## 4H-SiC (space group P6₃mc) with 1.56% of the Si atoms replaced by P (7.6×10²⁰ cm⁻³), periodically repeated neutral dopants, k site coordinated by 4 C, r2SCAN lattice constants of the pristine host, site symmetry 3m, no SOC
HSE06 on r²SCAN geometries results
remark: this method missed its lab check; another form is close in energy, and other methods may prefer it
calculated bandgap shift upon doping, measured between the host-like band edges: -0.034 eV

## S-substituted GaAs (F-43m, 3.12% S occupancy on the As site, 6.9×10²⁰ cm⁻³), periodic dopants in the neutral charge state, lattice vectors of the r2SCAN-relaxed undoped host, spin-orbit effects omitted
TASK on r²SCAN geometries results
remark: the same calculation in HSE06 missed its lab check
calculated bandgap shift upon doping, measured between the host-like band edges: -0.097 eV

## SiGe (F-43m) with a substitutional lead concentration of 1.5×10²¹ cm⁻³ (6.25% of the silicon sublattice), ordered alloy, neutral dopants in a periodic supercell, undoped r2SCAN lattice parameters, without SOC
LAK on r²SCAN geometries results
remark: the same calculation in HSE06 missed its lab check
calculated bandgap shift upon doping, measured between the host-like band edges: -0.134 eV

## Ia-3 In2O3 with 9.5×10²⁰ Sn atoms/cm³ occupying 3.12% of the In positions, r2SCAN cell dimensions of the dopant-free crystal, periodic neutral dopants on 6-coordinate sites with O ligands, local point group -3, spin-orbit effects excluded
HSE06 on r²SCAN geometries results
remark: this method missed its lab check; another form is close in energy, and other methods may prefer it
calculated bandgap shift upon doping, measured between the host-like band edges: -0.142 eV